Simulation summary

| formula | symmetry | system | theory | E<sub>ad</sub> (intact H<sub>2</sub>O, r2SCAN) [eV] |
|---|---|---|---|---|
| Cu2ZrSn | P63/mmc | (11-20) surface | r²SCAN | -1.14 |
| MoZn<sub>3</sub> (101) surface | I4/mmm | - | r²SCAN | -0.56 |
| Ti<sub>4</sub>N<sub>5</sub> (001) surface | I4/m | - | r²SCAN | -0.78 |
| Cu7Ag | Fm-3m | (110) surface | r²SCAN | -0.41 |
| Ta4FeSi | P4/mcc | (211) surface | r²SCAN | -1.20 |
| Ti2BeSi2 | P4/mbm | (201) surface | r²SCAN | -0.96 |
| Zr<sub>5</sub>BN<sub>4</sub> (001) surface | I4/m | - | r²SCAN | -0.76 |
| Rh5Pb3 | Pbam | (041) surface | r²SCAN | -0.53 |
| MnFeGa | Pnma | (210) surface | r²SCAN | -0.53 |
| monoclinic Nb<sub>6</sub>C<sub>5</sub> (131) surface | - | - | r²SCAN | -0.67 |
| Hf<sub>3</sub>TiN (20-1) surface | C2/m | - | r²SCAN | -1.19 |
| Sc2Ta3Ge4 | P21/c | (100) surface | r²SCAN | -1.27 |
| Mg2Pt5Ge | Pbam | (201) surface | r²SCAN | -0.84 |
| V<sub>2</sub>AlN (0001) surface | P6<sub>3</sub>/mmc | - | r²SCAN | -0.74 |
| Mn3Ga2Al2 | P4/mmm | (001) surface | r²SCAN | -0.36 |
| CZTS (001) surface | I-42m | - | r²SCAN | -0.43 |
| Hf<sub>3</sub>Cu<sub>4</sub> (110) surface | I4/mmm | - | r²SCAN | -1.15 |
| Cu<sub>3</sub>AsSe<sub>3</sub>S (20-1) surface | Cm | - | r²SCAN | -0.51 |
| TiGe (210) surface | Pnma | - | r²SCAN | -0.82 |
| In<sub>5</sub>Te<sub>3</sub> (110) surface | Cmcm | - | r²SCAN | -0.27 |
| HfZrN | P3m1 | (10-11) surface | r²SCAN | -0.75 |
| Nb5C2 | C2/c | (001) surface | r²SCAN | -1.03 |
| Cu<sub>33</sub>Ag<sub>7</sub> (001) surface | P1 | - | r²SCAN | -0.56 |
| LuIn<sub>2</sub> (010) surface | Cmmm | - | r²SCAN | -0.97 |
| Tb2Cd7 | P-3m1 | (0001) surface | r²SCAN | -0.28 |
| D019 trititanium aluminide (0001) surface | - | - | r²SCAN | -0.95 |
| In<sub>2</sub>AsS (210) surface | P4/mmm | - | r²SCAN | -0.44 |
| TiPd3In | P4/mmm | (110) surface | r²SCAN | -1.09 |
| LaNi<sub>2</sub>Si<sub>2</sub> (103) surface | I4/mmm | - | r²SCAN | -0.72 |
| HfMoN | P4/nmm | (001) surface | r²SCAN | -0.70 |
| Sr3GaGe3 | Imm2 | (001) surface | r²SCAN | -0.80 |
| Ir<sub>2</sub>ZnSi (102) surface | P4/mmm | - | r²SCAN | -0.38 |